{"formula": "Magnéli phase O₉V₅", "sg": "P1̄", "case": "(101̄) surface", "xc": "r²SCAN", "E_surf [J m-2]": 1.11}
{"formula": "AgCdCuSe₄Sn", "sg": "I4̄", "case": "(101) surface", "xc": "r2SCAN+rVV10", "E_surf [J m-2]": 0.46}